First-principles data

ordered Hf₀.₂₅Zr₀.₇₅O₂ (space group Pmm2), -3% biaxial strain in the (001) plane, other dimensions held by DFT-PBEsol => ⟨d_NN⟩ 2.046 angstrom, minimum first-shell distance around O 2.037 angstrom, longest O bond length in the first coordination shell 2.593 angstrom
TiPtSe₂Te₂ (space group P3̄m1) by WC => mean density of states in a window of roughly ±0.2 eV centred on E_F 0.586 states/eV per atom, spin polarization near the Fermi level 43.19 %, maximum site-projected spin moment 0.259 Bohr magnetons
LuMn4Al8 (space group I4/mmm), +2.4% shear strain between [110] and [001] by PET-MAD-S 1.6 (machine-learned potential) => ΔE vs. the undeformed cell 1.470 meV/atom, τ_shear 1.410 GPa
MoSeTe (space group P6̄m2), +0.75% uniaxial strain along [1-100] by GW (G0W0@PBE) => calculated smallest valence-to-conduction band gap at the same k-point 0.969 eV
Cu₄In₃Sn (space group Pmm2), -2% uniaxial strain along [100] by DFT-PBE => mean atomic volume 18.2 Å3/atom
AuScO₂ (space group P6₃/mmc), -1.5% biaxial strain in the (0001) plane by PET-OMat-S (machine-learned potential) => ΔE vs. the undeformed cell 3.844 meV/atom, average in-plane stress (σ_xx + σ_yy)/2 (tensile > 0) -3.039 GPa
TiMoAl₂ (space group Amm2) by EAM (force field) (remark: without LO-TO splitting) => highest Γ-point phonon frequency 295 1/cm
Cd₄ZnHgTe₆ (space group Pm), +0.75% uniaxial strain along [010] by HSE06@PBE => calculated VBM–CBM gap 1.11 eV